{"formula": "copper (Cu)", "sg": "Fm-3m", "case": "Al solute atom at the (111) surface, unreconstructed, with the A step (close-packed, with a square microfacet), on the vicinal (557) surface with terraces 12.4 Å wide, one Al per 7.6 Å of step, with Al as an adatom on the terrace, in an fcc hollow", "xc": "PBEsol", "z − z(unrelaxed terrace) [Å]": 1.82, "shortest aluminum-copper distance [Å]": 2.39}
{"formula": "silver (Ag)", "sg": "Fm-3m", "case": "Cl atom adsorption on the (111) surface, unreconstructed, with the A step (close-packed, with a square microfacet), on the vicinal (557) surface with terraces 14.1 Å wide, one Cl per 8.6 Å of step, with Cl in the terrace's middle, bonded to 1 Ag of the terrace", "xc": "PBEsol", "z − z(unrelaxed terrace) [Å]": 2.32, "shortest chlorine-silver distance [Å]": 2.37}
{"formula": "ruthenium (Ru)", "sg": "P63/mmc", "case": "Cl atom adsorption on the (0001) surface, unreconstructed, with the A step (close-packed, with a square microfacet), on the vicinal (01-19) surface with terraces 10.5 Å wide on average, between A and B steps in turn, one Cl per 8.1 Å of step, with Cl in the terrace's middle, in an fcc hollow, bonded to 3 Ru of the terrace", "xc": "PBEsol", "z − z(unrelaxed terrace) [Å]": 1.83, "shortest chlorine-ruthenium distance [Å]": 2.43}
{"formula": "molybdenum (Mo)", "sg": "Im-3m", "case": "Ru solute atom at the (110) surface, unreconstructed, with the step along [1-11], on the vicinal (5 4 -1) surface with terraces 11.5 Å wide, one Ru per 8.1 Å of step, with Ru in place of a top-layer Mo atom in the terrace's middle", "xc": "PBEsol", "z − z(unrelaxed terrace) [Å]": -0.20, "shortest ruthenium-molybdenum distance [Å]": 2.57}
{"formula": "nickel (Ni)", "sg": "Fm-3m", "case": "Au solute atom at the (111) surface, unreconstructed, with the B step (close-packed, with a triangular microfacet), on the vicinal (332) surface with terraces 11.3 Å wide, one Au per 7.3 Å of step, with Au as an adatom on the terrace, in an hcp hollow", "xc": "PBEsol", "z − z(unrelaxed terrace) [Å]": 2.01, "shortest gold-nickel distance [Å]": 2.49}